Simulation summary

hybrid DFT (HSE06) predicts that the vacancy-germanium pair (V_Si–Ge_Si) in 4H-SiC (at two h-type Si lattice sites, spin moment 3 μB in the -1 charge state and 2 μB in the -2 charge state, the -2 state being metastable rather than the lowest-energy form) (remark: the spin is unsure; the pair isn't bound at some charges; from an extrapolated curve; such barriers missed their lab check, and real ones can be far lower) has a classical electron-capture energy barrier from the crossing of the configuration-coordinate curves, initial charge -1 of 0.08 eV.
hybrid DFT (HSE06) gives Si on Hf's site next to a vacancy of O in monoclinic HfO2 [P21/c] (on the O site with 3 Hf neighbours at a mean 2.08 Å, net spin 0 μB at charge 0 and 1 μB at charge -1) (remark: one vibration describes it poorly; the host also self-traps holes; from an extrapolated curve; such barriers missed their lab check, and real ones can be far lower) a Marcus activation energy for hole capture by the defect in charge state -1 of 1.90 eV.
r2SCAN+rVV10 predicts that the etch step *InF3 + HF(g) → *InF3-F + H (on 1 O) (HF splitting its H-F bond) on fluorinated Ia-3 In2O3(111) carrying 10.1 F per square nanometre (at a site with one In that starts bonded to O at 2.09, O at 2.17, O at 2.29, F at 2.11, F at 2.16 and F at 2.24 Å, 1.78 nm² cell) (remark: one edge is a state of the slab's back; the surface has many forms, and lower ones may exist) has a highest occupied level of the slab relative to the vacuum level before reaction of -7.67 eV and an E_LUMO (slab, before reaction, vs. vacuum) of -6.16 eV.
rev-vdW-DF2 gives the reaction SiH3Cl* → SiH2Cl* + H* on Si-terminated MnP-type RhSi(011) (axes b < a < c) precovered with 4.4 PF3 per nm² (1.58 nm² surface supercell) (remark: this method missed its lab check on clean surfaces' barriers; an adsorbed state may be short-lived) an intrinsic activation energy of the surface step, from the adsorbed reactant of 0.15 eV.
DFT (r2SCAN) predicts that interstitial C in Ag [Fm-3m] (most stable site, C next to 6 Ag) has a net Bader charge of carbon of -0.69 e and a volume of the C atom's Bader basin of 9.2 Å3.
r2SCAN+rVV10 predicts that a polar o-phase (Pca21) ZrO2 (001) layer between two grounded Co-terminated CoSi2 (001) contacts (8 cation planes thick, fluorite-type CoSi2 strained to fit the film, abrupt single-domain model, polarization counted from cubic fluorite, polarized from bottom to top, with one O moved from the film's outermost layer into the electrode at the top interface, one per 53 Å², neutral cell, planes counted from the interface that the polarization points away from) (remark: not checked against measurements) has a DOS at the Fermi level in cation layer 1 of 0.043 per eV per cation, a DOS at the Fermi level in cation layer 2 of 0.0029 per eV per cation, a DOS at the Fermi level in cation layer 3 of 0.00024 per eV per cation, a DOS at the Fermi level in cation layer 4 of 2e-05 per eV per cation, a DOS at the Fermi level in cation layer 5 of 5.9e-05 per eV per cation and a DOS at the Fermi level in cation layer 6 of 0.00068 per eV per cation.
rev-vdW-DF2 predicts that the reaction CH3CH(CH3)NH2* → CH3CH(CH3)NH* + H* on Al-terminated NiAl(100) (remark: not checked against measurements) has a ΔrE for separately adsorbed species of -0.97 eV.
ωB97X-D3(BJ) predicts that the reactant complex of the gas-phase protolysis WO2Cl2 + HN(CH3)2 → WO2(N(CH3)2)Cl + HCl (singlet) has an entropy change from the isolated reactants at 298 K and 1 bar of -175.7 J/(mol K) and a sum of Hirshfeld charges on the atoms of the first reactant of -0.31 e.
G0W0@ωB97X-D3(BJ)//ωB97X-D3(BJ) gives gaseous As(NH2)2 (name: diamidoarsenic) (remark: not checked against measurements) a vertical ionization energy from occupied level 13 (counted from the HOMO, degenerate levels as one) of 27.2 eV.
rev-vdW-DF2 predicts that H2O* → OH* + H* on Al/Cu-terminated θ-CuAl2(101) (remark: this method missed its lab check) has an intrinsic activation energy of the surface step, from the adsorbed reactant of 0.42 eV and a transition-state energy referenced to the vapor-phase reactant of -0.14 eV.
a mean-field microkinetic model on optB88-vdW//rev-vdW-DF2 (worse than guessing on published processes) predicts that thermal ALD of ZrAl3 from ZrF4 followed by Al(CH3)2Cl and then H2 on the Al-terminated D023 ZrAl3(110) surface (doses: 10 Pa for 2 s then 100 Pa for 10 s then 100 Pa for 10 s, with 5 s purges) (remark: this model missed its lab check; saturation is unsure, as dense layers rebuild the surface; no growth of ZrAl3, with solid C favoured; that may be false, as this functional puts deposition too far uphill) has a net growth per cycle (GPC) of Al at 300 °C of -0.099 atoms/nm² and a net growth per cycle (GPC) of Zr at 300 °C of -0.033 atoms/nm².
harmonic transition-state theory on RPBE//rev-vdW-DF2 predicts that SiH3CH3* splitting into CH3* and SiH3* on the (111) facet of C54-TiSi2, Si-terminated, with 5.9 I per nm² preadsorbed (1.36 nm² surface supercell) (remark: the layer has a lower arrangement that the search missed; DFT didn't follow the whole path; the reactant is unbound in this method, so this means little) has a 200 °C forward rate constant, log10(k/s⁻¹) of -14.0, a 300 °C forward rate constant, log10(k/s⁻¹) of -9.9 and a 400 °C forward rate constant, log10(k/s⁻¹) of -7.0.
r2SCAN-D4//rev-vdW-DF2 gives solid Tb(bipy)(hfac)3 (molecular solid with P-1 symmetry, 4-formula-unit primitive cell, idealized ordered version of a disordered crystal) (remark: the same calculation in rev-vdW-DF2 missed its lab check on differences between like compounds) an electronic sublimation energy (no vibrational corrections) of 161.6 kJ mol⁻¹, a ΔH_sub(298 K) estimated as ΔE_static − 2RT of 156.6 kJ mol⁻¹ and a van der Waals (D4) contribution to the static-lattice sublimation energy of 105.2 kJ mol⁻¹.
DFT (r2SCAN) predicts that GaN [F-43m] (under uniaxial tension along [110], all other stress components relaxed) has a Ga-N bond length (most elongated bond of this type) under a tensile strain of 12.5% of 2.042 Å, a Ga-N bond length (most elongated bond of this type) under a tensile strain of 15% of 2.065 Å, a Ga-N bond length (most elongated bond of this type) under a tensile strain of 17.5% of 2.088 Å, a Ga-N bond length (most elongated bond of this type) under a tensile strain of 20% of 2.111 Å, a Ga-N bond length (most elongated bond of this type) under a tensile strain of 22.5% of 2.134 Å and a Ga-N bond length (most elongated bond of this type) under a tensile strain of 25% of 2.158 Å.
hybrid DFT (HSE06) gives the yttrium-fluorine pair (Y_Al–F_O) in corundum (Al2O3) (charge 0, spin 1/2, about C1 symmetry, nucleus: O with 4 Al at 1.87 to 2.07 Å, 2.97 Å from the atom with the most spin) (remark: this charge is never the stable one) a local p-channel spin population (PAW-sphere projection) of 0.020 electrons.
DFT (r2SCAN) predicts that Au on Si's site with added H near the interface of SiO2 on Si0.75Ge0.25(001) strained to Si (located in Si0.75Ge0.25, interface 1 at a distance of 3.6 Å) (remark: one site in one model; this method missed its lab check) has a r(Au-H) at charge -1 of 1.632 Å, a gold–hydrogen harmonic stretching wavenumber, charge state -1 of 1862 cm-1, an anharmonic gold-hydrogen stretching wavenumber, charge -1 of 1757 cm-1, a harmonic Au-D stretch wavenumber at charge state -1 of 1321 cm-1 and an anharmonically corrected Au-D stretch wavenumber for charge state -1 of 1268 cm-1.